First-principles data

Within MACE-MPA-0 (machine-learned potential), V5SeS3 (space group No. 8) is found to have an E_form of -0.82 eV/atom.

Within r2SCAN meta-GGA, a Sc2S3(010) slab (space group No. 15) (16.3 Å thick layer) is found to have a valence band maximum below the vacuum level of 5.92 eV.